When HfSSe (space group P3m1) (+1% biaxial strain in the (0001) plane, other dimensions held) is calculated with B3PW91, the calculated smallest direct gap is 2.843 eV. When a 2D sheet of NbCrSe₄ is calculated with PW91, the net spin moment is 0.47 Bohr magnetons per atom. When Mo₃TaS₅Se₃ (space group Pm) (+1.5% [001] uniaxial strain, lateral dimensions fixed) is calculated with r2SCAN meta-GGA, the average DOS within approximately ±0.4 eV of the Fermi level is 0.217 states/eV per atom. When NbPb₂ScO₆ (space group Amm2) (under biaxial strain of -1% in the (100) plane) is calculated with PET-OMAD-S (machine-learned potential), the volume per atom is 13.5 Å^3/atom. We ran GGA-PBE on Mo6AlSi (space group Pm-3) and found that its a-axis length is 4.934 Å, its density is 8.721 g cm⁻³ and its mean NN distance is 2.525 Å. When ordered In₀.₂₅Ga₀.₇₅Se₀.₅S₀.₅ (space group P3m1) (under biaxial strain of -2.25% in the (0001) plane) is calculated with MACE-MPA-0+D3(BJ) (machine-learned potential), the volume per atom is 23.8 Å^3/atom. When ZrHfCN (space group R3m) (under biaxial strain of +1.5% in the (0001) plane) is calculated with SevenNet-l3i5 (machine-learned potential), the total energy per atom referenced to zero strain is 7.723 meV per atom and the mean in-plane stress σ_∥ (positive = tensile) is 6.480 GPa. We ran PET-OMat-S (machine-learned potential) on RuCoNiSi6 (space group P3m1) (-2.25% uniaxial strain along [0001]) and found that its volume per atom is 13.7 Å^3/atom.